Simulation summary

rhombohedral W₃Mo₃Co₇ (R3m) | EAM (force field) | bulk modulus 208 GPa
cubic boron antimonide (F-43m) | PBEsol | bulk modulus 99 GPa
HfWO5 (Pmc21) | PET-OMAD-S (machine-learned potential) | bulk modulus 44 GPa
monoclinic SnSi₃C₂Ge₂ (Cm) | PET-OMat-S (machine-learned potential) | bulk modulus 101 GPa
BaHF (F-43m) | SevenNet-l3i5 (machine-learned potential) | bulk modulus 38 GPa
rhombohedral Cd₂SnGeO₆ (R3) | MACE-MPA-0 (machine-learned potential) | bulk modulus 153 GPa
ZrSiO4 (F-43m) | PET-OMat-S (machine-learned potential) | bulk modulus 103 GPa [measured: ZrSiO4 (zircon, I41/amd): bulk modulus 227 GPa (single crystal, 298 K, assumed K' of 6.5; data considered anomalous, high-pressure X-ray diffraction)]
cubic CdZnIn₄O₈ (F-43m) | PBE | bulk modulus 129 GPa
tetragonal Ba₃Y₂O₅F₂ (I4/mmm) | SevenNet-0 (machine-learned potential) | bulk modulus 85 GPa
cubic platinum (Fm-3m) | PBEsol | bulk modulus 293 GPa [measured: bulk modulus 279 GPa]
rhombohedral InGa₃Al₂P₆ (R3) | GFN1-xTB (tight binding) | bulk modulus 71 GPa
AuCu6 (R-3m) | PET-OMat-S (machine-learned potential) | bulk modulus 140 GPa
Cs4PdNiSb4 (C2/m) | PET-OMat-S (machine-learned potential) | bulk modulus 14 GPa
Te (Pmma) | PBE (remark: doubtful: it relaxed to a cell whose proportions differ from the given one's by over 8%) | bulk modulus 49 GPa [measured: Te (P3121): bulk modulus 23 GPa (298 K, isothermal)]
Mg4SnN4 (P-43m) | PBE | bulk modulus 99 GPa
tetragonal WFe₂Al (I4/mmm) | EAM (force field) (remark: doubtful) | bulk modulus 172 GPa